Computed values

intermetallic Ta2WMo2 (space group Fmm2)
functional: optB88-vdW
calculated E_gap: 0.00 eV

uranium ruthenium silicide (URuSi) (space group Pnma), substitutional lutetium impurity at the uranium site, 1 in 8
functional: HSE
remark: doubtful: the cells may be in different spin or electronic states, so their differences needn't come from the stated change
average DOS within approximately ±0.4 eV of the Fermi level: 0.372 states/eV per atom

La2RhGa (space group P21/m)
functional: PET-OMAD-S (machine-learned potential)
minimum optical phonon frequency ω_min at the Γ point (imaginary modes negative): 48.64 1/cm

Zr5Se5O3 (space group Cm)
functional: GGA-PBEsol
remark: doubtful: the cell and its end members may not have kept one structure
ΔH_mix relative to Zr5O8 (R-3m) and Zr5Se8 (R-3m): 27.75 meV/atom